compound  space group  system  experiment  method  remark  result
inverse spinel Mg$_2$O$_4$Ti  Imma  -1.5% biaxial strain in the (010) plane  -  PBEsol  -  strain energy E$_s$ 4.868 meV atom⁻¹; mean biaxial stress (tension positive) -4.658 GPa
SrSn2NiF8  P2/m  -  -  PBEsol  without LO-TO splitting  highest-frequency Γ mode without LO–TO splitting 416 1/cm
BaTa2As2O11  R-3m  -  -  HSE06  -  theoretical band-gap energy 4.32 eV
rhombohedral C$_2$FeLiO$_6$  R-3  -  -  PBEsol  not the ground state  C44 25.01 GPa; maximum local spin moment 3.947 Bohr magnetons; Poisson's ratio from the Hill-averaged bulk and shear moduli 0.251; longitudinal wave speed c$_L$ in a polycrystal 6.310 km/s; isotropic aggregate V$_S$ 3.639 km/s; Debye characteristic temperature from elastic data 573.1 K
cubic GaGeV$_6$  Pm-3  at 6 GPa  -  PBEsol  -  R(589 nm) 56.62 %; refractive index n (λ = 589 nm) 3.384; imaginary refractive index (589 nm) 3.462; refractive index n (λ = 193 nm) 1.752; imaginary refractive index (193 nm) 1.829
GaVO4  C2/m  -  -  SCAN  doubtful  CBM effective mass 1.80 m_e
monoclinic CH$_7$N$_7$O$_4$  Pc  at 1.5 GPa  -  SCAN+rVV10  -  theoretical band-gap energy 1.98 eV
beta-Si3N4  P63/m  -2.4% uniaxial strain along [0001], other dimensions held  unstrained Si3N4 (amorphous): band gap = 5.0 eV (approximate value)  HSE06@PBE  -  theoretical band-gap energy 5.99 eV
Sr4TiGeO8  Cmmm  -  -  r2SCAN  -  cell volume per atom 13.3 Å³/atom
orthorhombic CrMo$_2$N$_4$Ti  Imma  -  -  r2SCAN  doubtful  density of states within about 0.4 eV of the Fermi energy 0.456 states/eV per atom; spin polarisation near the Fermi level 3.00 %; maximum local spin moment 2.763 Bohr magnetons
SrTa2O6  C2/m  +1.5% biaxial strain in the (100) plane  -  BEEF-vdW  -  strain energy E$_s$ 3.591 meV atom⁻¹; mean biaxial stress (tension positive) 2.688 GPa
tetragonal AlCoIrMn  P4/nmm  +1.6% uniaxial strain along [001]  -  PBEsol  -  cell volume per atom 12.5 Å³/atom
orthorhombic HfS$_2$SnTe$_2$  Imma  +2.4% biaxial strain in the (001) plane  -  r2SCAN  -  length of lattice vector a 8.036 Å; b-axis length 8.273 Å; c-axis lattice parameter 10.37 Å; D$_{calc}$ 5.941 g cm⁻³; average distance from each atom to its closest neighbor 2.654 Å; min. Te–1NN distance 2.880 Å
tetragonal PtS$_4$Sn  I4$_1$md  -  -  PBEsol  -  density of states within about 0.4 eV of the Fermi energy 0.622 states/eV per atom
trigonal In$_2$Pb$_2$Po$_2$S$_3$  P-3m1  -  -  rVV10  -  length of lattice vector a 4.254 Å; c-axis lattice parameter 16.83 Å; D$_{calc}$ 7.289 g cm⁻³; average distance from each atom to its closest neighbor 2.993 Å
orthorhombic B$_2$NP  Amm2  -  -  mTASK  -  theoretical band-gap energy 1.37 eV
CuAgCdGeSe2Te2  P1  -  -  r²SCAN0  -  theoretical band-gap energy 1.46 eV
tetragonal BFe$_3$  I-42m  -  -  BLYP  doubtful: it includes the strain energy of another functional's geometry  formation energy from the elements -0.08 eV atom⁻¹
monoclinic O$_8$S$_3$Te  C2  -  -  HSE06  doubtful: it includes the strain energy of another functional's geometry  formation energy from the elements -1.00 eV atom⁻¹
rhombohedral Al$_3$BPSb$_3$  R3m  -  -  PET-OMAD-S (machine-learned potential)  -  cell volume per atom 24.5 Å³/atom
SnPbAs2  R3m  -  -  HISS  -  theoretical band-gap energy 0.00 eV
NiAs-type CrTe  P6$_3$/mmc  -  ordered moment = 2.45 μB (NiAs type, for Cr)  PBEsol+SOC  -  density of states within about 0.2 eV of the Fermi energy 0.689 states/eV per atom; maximum local spin moment 3.227 Bohr magnetons; maximum magnitude of the site-projected orbital moment 0.007 Bohr magnetons
tetragonal AlAsGa$_2$P$_2$  I4/mmm  on the lattice of In2AlP2As  -  N12-SX  -  theoretical band-gap energy 0.00 eV
monoclinic C$_5$FeO$_5$  C2/c  +2.4% biaxial strain in the (100) plane, other dimensions held  -  rVV10  -  theoretical direct band gap 3.431 eV